evGW0@PBEsol run on CuLiRbAs [P21/m] finished: computed direct gap Eg,dir = 1.336 eV
EAM (force field) run on FeNi [P42/mmc], Pmmm prior to relaxation finished: energy relative to the P42/mmc phase = 0.00 meV/atom